Simulation summary

formula	space group	system	functional	remark	quadrupole coupling constant e²qQ/h of ⁷⁵As [MHz]	spin density integrated over the atom's Voronoi cell [electrons]
zinc-blende gallium(III) arsenide	F-43m	H interstitial defect neighboring O replacing As (H_i–O_As), charge +1, spin 1/2, about Cs symmetry, nucleus: As with 4 Ga at 2.45 to 2.46 Å, 2.45 Å from the atom with the most spin	DD-PBE0 on HSE06 geometries	this charge is never the stable one	14.0	0.044